Within MACE-MPA-0 (machine-learned potential), TaCoGe (P4/nmm) is found to have a ΔHf of -0.35 eV per atom.
CaLaSe2 (P4/mmm, #123) was studied in r2SCAN, where its ΔHf equals -2.25 eV per atom.
Within rSCAN, TaNbC2 (Pmmn) (remark: doubtful: it includes the strain energy of another functional's geometry) is found to have a ΔHf of -0.74 eV per atom.
WC-type ZrS was studied in PET-MAD-S 1.6 (machine-learned potential), where its ΔHf equals -1.91 eV per atom.